Computed values

Q: What does DFT (PBEsol) give for Ruddlesden-Popper Sr₅Ti₄O₁₃ with 2 Sr replaced by Ba per 2 formula units (lowest arrangement found, stress-free, space group Cc, the ideal Ruddlesden-Popper cell's axes a ≤ b, single domain at 0 K and fixed strain) (remark: the same calculation in r2SCAN+rVV10 missed its lab check; functionals disagree on whether it's polar; the cell is polar, so this may be a frozen ferroelectric's response)?
A: The lowest eigenvalue of ε(0) is 54.8, the intermediate principal value of the static permittivity tensor is 227 and the static relative permittivity εr (maximum principal value) is 360.

Q: What does DFT (PBEsol) give for rock-salt MgO with 4 B for Mg and 2 Mg vacancies in 16 formula units (lowest arrangement found, stress-free, space group Cm, pseudocubic axes a ≤ b ≤ c, single domain at 0 K and fixed strain) (remark: the same calculation in r2SCAN+rVV10 missed its lab check; the rock-salt cell is partly reconstructed; r2SCAN+rVV10 misses the rise in permittivity seen in real (Be,Mg)O films)?
A: The lowest eigenvalue of ε(0) is 7.47, the intermediate principal value of the static permittivity tensor is 7.92 and the static relative permittivity εr (maximum principal value) is 8.11.

Q: What does DFT (PBEsol) give for a perovskite BaTiO₃ supercell of 8 formula units with 1 Ti replaced by In and another 1 by Nb (lowest arrangement found, stress-free, space group Cm, pseudocubic axes a ≤ b ≤ c, single domain at 0 K and fixed strain) (remark: the same calculation in r2SCAN+rVV10 missed its lab check; the cell is polar, so this may be a frozen ferroelectric's response)?
A: The lowest eigenvalue of ε(0) is 28.4, the intermediate principal value of the static permittivity tensor is 64.0 and the static relative permittivity εr (maximum principal value) is 80.3.

Q: What does DFT-LDA give for CaTiO₃ perovskite with 1 Ca→K and 1 Ti→Ta substitutions per 8 formula units (one quasi-random cell, stress-free, space group P1, pseudocubic axes a ≤ b ≤ c, single domain at 0 K and fixed strain) (remark: the same calculation in r2SCAN+rVV10 missed its lab check; the perovskite cell's tilts and polarity may come from its cation order; the cell is polar, so this may be a frozen ferroelectric's response; r2SCAN+rVV10 overestimates undoped CaTiO3's permittivity)?
A: The lowest eigenvalue of ε(0) is 103, the intermediate principal value of the static permittivity tensor is 160 and the static relative permittivity εr (maximum principal value) is 386.

Q: What does DFT-LDA give for Sr₅Ti₄O₁₃ in the Ruddlesden-Popper structure with potassium on strontium sites and tantalum on titanium sites (2 K and 2 Ta in 2 formula units) (lowest arrangement found, stress-free, space group C2, the ideal Ruddlesden-Popper cell's axes a ≤ b, single domain at 0 K and fixed strain) (remark: the same calculation in r2SCAN+rVV10 missed its lab check; functionals disagree over twofold along one direction; the cell is polar, so this may be a frozen ferroelectric's response)?
A: The lowest eigenvalue of ε(0) is 23.8, the intermediate principal value of the static permittivity tensor is 151 and the static relative permittivity εr (maximum principal value) is 156.

Task: estimate the r2SCAN+rVV10 with PBEsol's Born charges and ε∞ result for perovskite BaZrO3 with 1 Y for Zr and 1 interstitial H in 8 formula units (lowest arrangement found, stress-free, space group P1, pseudocubic axes a ≤ b ≤ c, single domain at 0 K and fixed strain) (remark: this method missed its lab check; the cell is polar, so this may be a frozen ferroelectric's response).
Answer: lowest eigenvalue of ε(0) 39.5, intermediate principal value of the static permittivity tensor 42.3 and static relative permittivity εr (maximum principal value) 52.3

Task: estimate the r2SCAN+rVV10 with PBEsol's Born charges and ε∞ result for perovskite SrTiO3 with 2 Er for Ti and 1 O vacancy in 8 formula units (lowest arrangement found, stress-free, space group P1, pseudocubic axes a ≤ b ≤ c, single domain at 0 K and fixed strain) (remark: this method missed its lab check; the cell is polar, so this may be a frozen ferroelectric's response; omits the quantum motion that keeps real SrTiO3 non-polar).
Answer: lowest eigenvalue of ε(0) 26.4, intermediate principal value of the static permittivity tensor 33.1 and static relative permittivity εr (maximum principal value) 39.6

Q: What does r2SCAN+rVV10 with PBEsol's Born charges and ε∞ give for perovskite SrZrO3 with 1 Na for Sr and 1 F for O in 8 formula units (lowest arrangement found, stress-free, space group Pm, pseudocubic axes a ≤ b ≤ c, single domain at 0 K and fixed strain) (remark: this method missed its lab check; the cell is polar, so this may be a frozen ferroelectric's response; its force constants are noisier than usual)?
A: The lowest eigenvalue of ε(0) is 29.9, the intermediate principal value of the static permittivity tensor is 34.9 and the static relative permittivity εr (maximum principal value) is 37.3.

Q: What does DFT-LDA give for SrZrO₃ perovskite (2 Sc_Zr + 1 O vacancy per 8 f.u.) (lowest arrangement found, stress-free, space group Pm, pseudocubic axes a ≤ b ≤ c, single domain at 0 K and fixed strain) (remark: the same calculation in r2SCAN+rVV10 missed its lab check)?
A: The lowest eigenvalue of ε(0) is 24.3, the intermediate principal value of the static permittivity tensor is 28.6 and the static relative permittivity εr (maximum principal value) is 30.4.

Task: estimate the DFT (PBEsol) result for the anatase polymorph of TiO₂ with 1 In and 1 Sb incorporated substitutionally at Ti sites for every 16 formula units (lowest arrangement found, stress-free, space group P1, the ideal anatase cell's axes a ≤ b, single domain at 0 K and fixed strain) (remark: the same calculation in r2SCAN+rVV10 missed its lab check; functionals disagree on whether it's polar; the cell is polar, so this may be a frozen ferroelectric's response).
Answer: lowest eigenvalue of ε(0) 25.6, intermediate principal value of the static permittivity tensor 61.3 and static relative permittivity εr (maximum principal value) 66.3

Task: estimate the r2SCAN+rVV10 with PBEsol's Born charges and ε∞ result for rutile-type TiO₂ with 2 Y and 1 W substituted on the Ti sublattice per 16-formula-unit cell (lowest arrangement found, stress-free, space group P1, the ideal rutile cell's axes a ≤ b, single domain at 0 K and fixed strain) (remark: this method missed its lab check; the rutile cell can't hold a distortion that may lower it; the cell is polar, so this may be a frozen ferroelectric's response; undoped rutile TiO2 comes out much too soft).
Answer: lowest eigenvalue of ε(0) 96.2, intermediate principal value of the static permittivity tensor 152 and static relative permittivity εr (maximum principal value) 242

Q: What does DFT (PBEsol) give for the perovskite phase of NaTaO₃ ((110) film at +2% biaxial strain, space group Pna21, pseudocubic axes a ≤ b, single domain at 0 K and fixed strain) (remark: the same calculation in r2SCAN+rVV10 missed its lab check; functionals disagree on how polar it is; the cell is polar, so this may be a frozen ferroelectric's response; the soft mode is very sensitive to the pseudopotentials)?
A: The lowest eigenvalue of ε(0) is 128, the intermediate principal value of the static permittivity tensor is 147 and the static relative permittivity εr (maximum principal value) is 211.

Task: estimate the DFT (PBEsol) result for rutile-type TiO₂ with 1 In and 1 P substituted on the Ti sublattice per 16-formula-unit cell (lowest arrangement found, stress-free, space group Cm, the ideal rutile cell's axes a ≤ b, single domain at 0 K and fixed strain) (remark: the same calculation in r2SCAN+rVV10 missed its lab check; the cell is polar, so this may be a frozen ferroelectric's response; undoped rutile TiO2 comes out much too soft).
Answer: lowest eigenvalue of ε(0) 127, intermediate principal value of the static permittivity tensor 128 and static relative permittivity εr (maximum principal value) 211